DFT results

compound & space group & system & theory & remark & result \\
\hline
polar orthorhombic (Pca21) HfO2 with Sr on 3.12% of the cation sites and Nb on 6.25% of the cation sites & - & stress-free, one quasi-random Hf29Nb2SrO64 cell, single domain, axis 1 the long one and 3 along the polarization as counted from fluorite & DFT (PBEsol) & not checked against measurements & C$_{44}$ 87 GPa; C$_{55}$ 87 GPa; C$_{66}$ 127 GPa \\
hexagonal wurtzite-phase CdS, space group P6₃mc (No. 186), with Br on 6.25% of the S sites (1.2×10^21 cm^-3) & - & neutral dopants in a periodic supercell, lattice constants fixed at the undoped r2SCAN+rVV10 values, without SOC & HSE06 on r²SCAN geometries & not checked against measurements & dopant scattering strength for electrons 0.85 eV from the band edge at scattering vector 0.47 Å⁻¹, as rms matrix element times cell volume 63 eV Å³ \\
the gas-phase dissociation NbCl4(NHtBu)⁺ → NbCl4 + NHtBu⁺ (rearranged) & - & - & ωB97M-V//ωB97X-D3(BJ) & not checked against measurements; the ion is at best metastable & dissociation energy at 0 K -1.17 eV \\
amorphous gallium zinc oxide with an atomic Ga:Zn ratio of 1:1 & - & O atom (neighbours Ga at 1.89 Å (which has 4 O), Ga at 1.94 Å (5 O), Zn at 1.99 Å (3 O), Zn at 2.18 Å (4 O); 2.5 Å from the defect) at an O vacancy (charge 0; the missing O was bonded to 1 Ga and 3 Zn; nearest metals Zn at 1.5 Å, Ga at 1.7 Å, Zn at 1.8 Å, Zn at 2.5 Å and Ga at 3.3 Å), 1 eV line broadening, absolute energy scale set by the measured peak of ZnO & r²SCAN with half a core hole & not checked against measurements; a learned potential made the glass & maximum cross-section σ$_{max}$ of the 1st of 4 O K-edge absorption peaks 1.11 Mb; σ$_{peak}$ (O K-edge, 2nd of 4 peaks) 1.05 Mb; O K-edge XANES peak cross-section (peak 3 of 4) 0.62 Mb; cross section at the 4th of 4 maxima in the O K-edge XANES 0.51 Mb \\
amorphous indium gallium zinc oxide with an atomic ratio of In:Ga:Zn = 1:3:2 & - & O atom (bonded to 2 In and 1 Ga; 3.24 Å from the defect) at interstitial H (charge -1; as a hydroxyl; nearest metals Zn at 2.7 Å, Ga at 2.7 Å, Ga at 2.9 Å, In at 2.9 Å and Ga at 3.2 Å) & r2SCAN meta-GGA & such values missed their lab check; a learned potential made the glass; metals trap two of the electrons, and in HSE06 such forms are almost never as stable as charge +1 & ¹⁷O QCC (C_Q) 5.58 MHz; electric field gradient asymmetry parameter 0.29 \\
wurtzite AlN with Mg on 16.7% of the cation sites and Zr on 16.7% of the cation sites & - & (0001) film at +3% biaxial strain, one quasi-random Al32Mg8Zr8N48 cell, uniform polarization reversal through the layered hexagonal structure & r²SCAN+rVV10 & not checked against measurements & transition-state energy for polarization switching, relative to the initial polar state 90.9 meV per formula unit; relative energy of the reversed state (initial state = 0, dopants not redistributed) -6.0 meV per formula unit; half of the polarisation reversal 2P_s along the c-axis 94.2 μC/cm² \\
fluorinated monoclinic HfO$_{2}$($\bar{1}$11) surface with 18.3 F atoms per nm² & - & recoil ejection of HfF from the surface, E$_{kick}$ = 22.28 eV away from the surface along its normal, on HfF as a whole incl. bridging ligands, single run, 3 Hf-O, 3 Hf-F and 1 F-Hf anchoring bonds, Hf 2.23 Å below the topmost atom, 1.31 nm² cell, 0 K & r²SCAN molecular dynamics & - & potential energy change at 12.83 fs 2.16 eV; potential energy change at 23.14 fs 3.65 eV; potential energy change at 36.39 fs 4.34 eV; potential energy change at 50.23 fs 5.90 eV; potential energy change at 65.19 fs 8.19 eV; potential energy change at 82.41 fs 9.83 eV \\
bare rutile GeO2(110) & - & ordered monolayer of the amine C4H11N (R-NH2 → RNH2*, R = butyl), 3.74 molecules per nm², 2 per cell & BEEF-vdW on rev-vdW-DF2 geometries & not checked against measurements; sensitive to the slab's thickness & grafting energy per molecule from the vapour onto the ungrafted surface (favourable when negative) -1.31 eV \\
unpassivated θ-TaN(0001), Ta-terminated & - & ordered monolayer of the thiol C8H18S (R-SH → RS* + ½ H2, R = octyl), packing density 5.38 molecules/nm², 2 per supercell & BEEF-vdW on rev-vdW-DF2 geometries & not checked against measurements; the uncoated surface has a lower, rebuilt form & grafting energy per molecule from the vapour onto the ungrafted surface (favourable when negative) -2.62 eV \\
BiSbTe3 & P2/m & Mn on Sb's site, an ordered alloy & r²SCAN+rVV10 & - & nearest-neighbour distance d$_{NN}$ of Mn (neighbour: Te), charge -1 2.89 angstrom; displacement of Mn from the lattice site in charge state -1 0.11 angstrom \\
hydroxylated wurtzite ZnO(10-10), with 3.0 terminal OH, 3.0 bridging OH and 3.0 H2O per nm² & - & Cl atom (in ClH2Si; bonded to Si) of the adsorbed product of the step O-H* + SiH2Cl2 → O-SiH2Cl* + HCl, coverage 0.75 per nm² & r²SCAN ΔSCF on r²SCAN+rVV10 geometries & its lab check passed, but had no case like this; the product may have lower forms & E$_{B}$(Cl 2p3/2) (adsorbate-free surface E$_{vac}$ = 0, calibrated to one experimental line) 204.50 eV \\
α-cristobalite SiO$_{2}$(101) slab with single (Q3) silanols at a coverage of 4.9 nm⁻² & - & N atom (in a molecule with no bond to the surface; bonded to 2 C and Si; accepting an H bond from O) of intact adsorbed SiH3(NEt2), surface coverage 0.61 nm⁻² & HSE06 ΔSCF on r²SCAN+rVV10 geometries & its lab check passed, but had no case like this & E$_{B}$(N 1s) (adsorbate-free surface E$_{vac}$ = 0, calibrated to one experimental line) 404.46 eV \\
Mo(110)/w-Al$_{0.67}$Sc$_{0.33}$N(0001)/Mo(110) capacitor in short circuit & - & 8 cation planes thick, ordered alloy with zigzag chains of the rarer cation, bcc Mo strained to fit the film, abrupt single-domain model, with 1 N removed and 1 O added for each outermost cation at its top interface, at the top electrode & PBEsol on r²SCAN+rVV10 geometries & the same calculation in r2SCAN+rVV10 missed its lab check; includes any change in the interface's bonding & electron barrier with polarization pointing away from the electrode minus that with it pointing toward the electrode 0.11 eV \\
zinc-blende GeSi & No. 216 & nitrogen interstitial, modeled as ordered, charge state q = +1 & DFT (PBEsol) & rough, as its electronic state depends on the k-points; rough, as an atom is too loosely held to be harmonic; the force constants are rough & longitudinal force constant Φ$_{L}$(N–Si) for the 2 Si atoms nearest to N 15.3 eV/Å²; k$_{stretch}$(N–Ge) for the nearest Ge 14.3 eV/Å² \\
HfS$_{2}$ (P-3m1) with 4.17% of the Hf sites occupied by V (6.2×10²⁰ cm⁻³) & - & ordered uncharged dopants in a bulk layered crystal, r2SCAN+rVV10-optimized lattice of the undoped material, spin-orbit effects ignored & LAK on r²SCAN+rVV10 geometries & not checked against measurements & projection of the CBM state onto V 12 %; conduction band edge spin splitting (minority minus majority) -0.101 eV \\
decomposition of chemisorbed or physisorbed HfI$_{2}$ to surface-bound HfI and I on Hf/N-terminated HfN(100) & - & - & optB88-vdW//rev-vdW-DF2 & this method puts whole depositions too far uphill & ΔE$_{r}$ (each adsorbed species calculated separately) 0.66 eV \\
a free-standing (001) film of 6 cation layers cut from polar orthorhombic (Pca21) Hf0.5Zr0.5O2 & - & polar axis c, Hf and Zr in alternate planes, 1×2 cell, with 2 × (OH⁻ added on the positive face and H⁺ added on the negative face), doped with 2 Dy for Hf and 1 O vacancy per 53 Å² cell, dopants in the outermost cation layer at the polarization's positive face & r²SCAN+rVV10 & not checked against measurements; includes a lasting rearrangement of the host; sensitive to the arrangement of H; the k-mesh can miss a band edge; 4f levels left out & ionization energy I at the face with positive polarization charge 6.45 eV; ionization potential of the negatively polarized surface 5.67 eV; electron affinity (positive polarization face) 2.46 eV; electron affinity E$_{vac}$ − E$_{C}$ on the side with negative bound polarization charge 1.68 eV; calculated band gap E$_{g}$ (counting any surface states) 3.99 eV \\
cubic copper (Cu) & No. 225 & antimony as a solute on the (100) face, referenced to substitutional Sb on a mid-terrace Cu site in the topmost layer, unreconstructed stepped (9 $\bar{1}$ 1) with 11.4 Å terraces and step edges parallel to [011], one Sb every 7.6 Å along the step direction & RPBE on rescaled PBEsol geometries & not checked against measurements & relative energy of the solute on a step-edge Cu lattice site -0.20 eV; site energy for substitution of a top-layer Cu atom at the foot of the step 0.50 eV; site energy as a step-attached adatom (extra Cu atom referenced to the bulk) -0.06 eV; energy of the terrace adatom site, with the extra Cu atom at its bulk chemical potential 0.15 eV \\
amorphous indium zinc oxide with an atomic In:Zn ratio of 2:1 & - & 48 In atoms, quenched sample no. 7, free of defects & r2SCAN meta-GGA & not checked against measurements; a learned potential made the glass & atom-to-atom spread (1σ) of the initial-state In 1s shift 0.26 eV; most negative In 1s core-level binding-energy shift from the average (initial-state approximation) -0.56 eV; most positive initial-state In 1s chemical shift from the average binding energy of these indium atoms 0.75 eV \\
amorphous indium gallium zinc oxide with an atomic ratio of In:Ga:Zn = 2:1:2 & - & O atom (neighbours Ga at 1.84 Å (which has 4 O), Zn at 1.87 Å (3 O), Zn at 1.91 Å (4 O); 3.33 Å from the defect) at an O vacancy (charge 0; the missing O was bonded to 2 In and 1 Zn; nearest metals In at 1.9 Å, Zn at 2.3 Å, Zn at 2.6 Å, In at 2.7 Å and Zn at 3.2 Å), 1 eV line broadening, absolute energy scale set by the measured peak of ZnO & r²SCAN with a full core hole & such values missed their lab check; a learned potential made the glass; it may ionize in a larger cell & O K-edge NEXAFS peak position (5th of 5) 543.6 eV \\
a 6-atom Pt cluster on bare TiC(100) & - & unreacted with the surface & r²SCAN+rVV10 & this method missed its lab check; a larger cell may hold a lower, longer shape & total energy difference, heaped or upright configuration minus flat-lying configuration -0.32 eV \\
O vacancy near the interface of Hf$_{0.5}$Zr$_{0.5}$O$_{2}$/SiO$_{2}$ on the Si(001) substrate & - & interface 4 between the lower (001) face of Si and amorphous SiO$_{2}$, 2.6 Å into the SiO$_{2}$, 2 Si nearest neighbours & HSE06 hybrid DFT & one site in one model; a metastable level; includes a wider rearrangement of the stack; not converged with the cell's size; this method missed its lab check & +2/+1 trap level above the silicon valence band edge 1.10 eV; trap depth below the Si conduction band, +2/+1 transition 0.02 eV; +2/+1 CTL referenced to the VBM of amorphous Hf$_{0.5}$Zr$_{0.5}$O$_{2}$ 4.39 eV; separation between the amorphous Hf$_{0.5}$Zr$_{0.5}$O$_{2}$ conduction-band edge and the +2/+1 trap level, E$_{C}$ − E$_{t}$ 0.92 eV; +2/+1 CTL referenced to the VBM of amorphous SiO$_{2}$ 4.91 eV; separation between the amorphous SiO$_{2}$ conduction-band edge and the +2/+1 trap level, E$_{C}$ − E$_{t}$ 2.56 eV \\
the reaction CN* → C* + N* on Al/Co-terminated CoAl(110) precovered with 3.3 I per nm² & - & 0.91 nm² cell & r²SCAN+rVV10//rev-vdW-DF2 & the same calculation in rev-vdW-DF2 missed its lab check on clean surfaces' barriers; the slab's lower magnetic state isn't used & transition-state energy relative to the adsorbed reactant 2.49 eV; reverse barrier referenced to the products adsorbed separately 2.31 eV; ΔE$_{TS}$ relative to the clean surface (gas-phase reference for both) 0.18 eV \\
diamond cubic Si & Fd-3m & Au on Si's site next to interstitial Li, net spin 3 μB at charge +1 and 2 μB at charge 0 & HSE06 hybrid DFT & the spin is unsure; such barriers missed their lab check, and real ones can be far lower & Marcus barrier for electron capture in charge state +1 1.64 eV; classical activation energy for hole capture at charge 0, from the CC diagram 0.07 eV; Marcus barrier height for hole trapping at the defect with charge 0 0.06 eV \\
c-indium sesquioxide & - & substitutional zinc on the indium site, on In bonded to 6 O at 2.19 Å on average, magnetization 1 μB per cell at charge 0 and 0 μB per cell at charge -1, not the lowest-energy form at charge 0 & r2SCAN meta-GGA & the same atoms are lower as another defect & generalised configuration coordinate offset ΔQ between the 0 and -1 charge states 1.32 amu^½ Å; largest atom displacement on changing charge state, 0/-1 0.10 angstrom \\
aluminium nitride (AlN) & - & substitutional rhenium on the aluminum site, spin magnetic moments of 1 and 0 μB in charge states -1 and -2, respectively, metastable in charge state -1 & DD-r²SCAN + one-dimensional multiphonon theory with HSE06 coupling & a lower electronic state was found; such values missed their lab check badly, and real capture can be far faster & electron capture cross-section σ$_{n}$ at room temperature via direct multiphonon emission, defect charge q = -1 before capture 6.2e-17 cm² \\
hexagonal lanthanum(III) oxide & - & substitutional cobalt on the lanthanum site, charge +3, spin 5/2, about Cs symmetry, nucleus: La with 7 O at 2.34 to 2.72 Å, 3.99 Å from the atom with the most spin, mean of 2 alike & r²SCAN on HSE06 geometries & a lower, rearranged state exists & net unpaired spin inside the atomic Voronoi polyhedron 0.006 electrons \\
N-substituted 2H-MoS$_{2}$ (P63/mmc, 2.08% of S replaced, N_N = 7.7×10²⁰ cm⁻³) & - & ordered uncharged dopants in a bulk layered crystal, r2SCAN+rVV10-optimized lattice of the undoped material, spin-orbit effects ignored & TASK on r²SCAN+rVV10 geometries & not checked against measurements; the mass is rough, as the band is strongly mixed & Fermi velocity relative to that of the undoped band, corrected for supercell zone folding 0.88 \\
the gas-phase protolysis HfH2F2 + H2 → HfH3F + HF & - & - & collision-limit rate theory on ωB97M-V//ωB97X-D3(BJ) & this method missed its lab check on rates; no saddle was found, and the real rate may be far lower & upper limit to log10 of the reaction efficiency k/k$_{coll}$ at 100 °C (high-pressure limit) -31.9; upper limit to log10 of the reaction efficiency k/k$_{coll}$ at 200 °C (high-pressure limit) -25.1; upper limit to log10 of the reaction efficiency k/k$_{coll}$ at 300 °C (high-pressure limit) -20.6; upper limit to log10 of the reaction efficiency k/k$_{coll}$ at 400 °C (high-pressure limit) -17.6 \\
W-substituted 2H-MoS$_{2}$ (P63/mmc, 4.17% of Mo replaced, N_W = 7.7×10²⁰ cm⁻³) & - & ordered uncharged dopants in a bulk layered crystal, r2SCAN+rVV10-optimized lattice of the undoped material, spin-orbit effects ignored & LAK on r²SCAN+rVV10 geometries & not checked against measurements & v$_{doped}$/v$_{undoped}$ (conduction band velocity, supercell folding corrected, at the filling level for one electron per dopant) 1.01; unfolded conduction-band spectral weight at the Fermi level expected for one electron per dopant 98 %; proportion of conduction-band wavefunction weight on W sites at E$_{F}$ assuming one electron per dopant 1.7 %; projected weight of the undoped conduction band on the atom to be replaced, at the level one electron per dopant would reach 2.9 % \\
amorphous In-Ga oxide (In:Ga = 2:1) & - & O atom (bonded to 2 In and 1 Ga; 2.39 Å from the defect) at interstitial H (charge -1; as a hydroxyl; nearest metals Ga at 2.4 Å, In at 2.6 Å, Ga at 2.8 Å, In at 3.0 Å and In at 3.1 Å) & HSE06 on r²SCAN geometries & such values missed their lab check; a learned potential made the glass; metals trap two of the electrons, and in HSE06 such forms are almost never as stable as charge +1 & ¹⁷O QCC (C_Q) 5.69 MHz \\
(110)-oriented molybdenum with 4.8 × 10¹⁴ fluorine atoms/cm² added to its bare surface & - & recoil ejection of MoF2 from the surface, kick along the outward normal to the group MoF2 as a whole with ligands that it shared with its neighbours, which has 10 Mo-Mo and 4 F-Mo bonds to the surface and whose Mo lies 1.37 Å below the highest atom, 0.84 nm² cell at 0 K & r²SCAN+rVV10 on r²SCAN geometries & the same calculation in r2SCAN missed its lab check on differences between elements' cohesive energies & single-point removal energy of neutral MoF$_{2}$ with no geometry optimization 11.27 eV \\